GGA-PBEsol predicts that YScTa2O8 in P2 has a lattice constant a of 4.961 Å, a b-axis length of 5.651 Å, a c of 5.178 Å, a ρ_calc of 7.149 g cm⁻³, a mean NN distance of 1.965 Å and a lattice angle β of the conventional cell of 93.41 °.

GGA-PBEsol predicts that Au₂CoSn in C2/m, #12 (at a pressure of 0.5 GPa) has a volume of 17.2 Å³/atom.

PBE+D3(BJ) predicts that HfSnS₂Se₂ in Pm, #6 (at a pressure of 3 GPa) has a lattice constant a of 5.655 Å, a b-axis length of 3.655 Å, a c of 6.418 Å, a ρ_calc of 6.502 g cm⁻³, a mean NN distance of 2.573 Å and a shortest Se–neighbor distance in the first coordination shell of 2.662 Å.

PBE+D3(BJ) predicts that TiMo₂ReS₈ in Pmm2, #25 (+0.5% biaxial strain parallel to (010)) has a volume of 17.3 Å³/atom.

GGA-PBEsol gives TaNbP2 in Imm2 (+2% biaxial strain in the (001) plane) a volume of 15.8 Å³/atom.

WC gives a sheet of Zn2NCl (remark: doubtful) an ionization potential of 4.14 eV.

GGA-PBEsol gives ScTiCu₂ in P4/mmm, #123 (-3.6% biaxial strain parallel to (001)) a lattice constant a of 3.006 Å, a c of 6.584 Å, a ρ_calc of 6.137 g cm⁻³, a mean NN distance of 2.644 Å, a shortest Cu–neighbor distance in the first coordination shell of 2.597 Å and a maximum first-shell bond length around copper of 3.006 Å.

WC predicts that Ba₃MgNb₂O₉ (barium magnesium niobate) in P3̄m1, #164 (at a pressure of 7.5 GPa) has a harmonic mean of the directional hole effective masses of 1.169 mₑ.

As measured, BaMnSb2 (I4/mmm) has a = 4.53, c = 24.34 Å (D023). GGA-PBEsol gives BaMnSb₂ in I4/mmm, #139 a lattice constant a of 4.375 Å, a c of 24.01 Å, a ρ_calc of 6.300 g cm⁻³ and a mean NN distance of 2.994 Å.

r2SCAN meta-GGA gives InFePBr in P4mm, #99 an average DOS within approximately ±0.2 eV of the Fermi level of 0.433 states/eV per atom, an avg. Fermi velocity vF of 3.341 10⁵ m/s, a spin polarization near the Fermi level of -14.15 % and a largest local spin magnetic moment μ_spin of 2.530 μ_B.

GFN1-xTB (tight binding) gives ordered MoS₀.₅Se₁.₅ in P3m1, #156 (+1% biaxial strain parallel to (0001)) (remark: doubtful: it relaxed to a cell whose proportions differ from the given one's by over 8%) a volume of 20.0 Å³/atom.

GGA-PBE predicts that β-yttrium disilicate has a shortest Y–neighbor distance in the first coordination shell of 2.257 Å and a maximum first-shell bond length around yttrium of 2.332 Å.